Si: the Si(001) surface with 1 B and 3 Ge added, and 1 Si removed, structure e29851 | r2SCAN | energy from the start: -1.12 eV
HfO2: polar orthorhombic HfO2 with 1 N, 1 Zr and 3 H added, and 1 Hf and 1 O removed, in charge state +2, structure 6e9517 | PBEsol | energy from the start: 0.70 eV